First-principles data

r²SCAN on HSE06 geometries predicts that Y_Ge in α-quartz germanium dioxide (space group P3121, no. 152) (charge 0, spin 1/2, about C1 symmetry, nucleus: O with 1 Ge at 1.81 Å and 1 Y at 2.48 Å, with the most spin) (remark: a lower, rearranged state exists) has a quadrupole coupling eQVzz/h of ¹⁷O of -12.9 MHz and a net spin on the atom (in its Voronoi cell) of 0.856 electrons.
r²SCAN on HSE06 geometries gives Hf on Al's site next to a vacancy of O in α-Al2O3 (space group R-3c) (charge 0, spin 1/2, about C1 symmetry, nucleus: O with 3 Al at 1.83 to 1.96 Å and 1 Hf at 2.14 Å, 2.14 Å from the atom with the most spin) a quadrupole coupling eQVzz/h of ¹⁷O of 2.52 MHz and a net spin on the atom (in its Voronoi cell) of 0.052 electrons.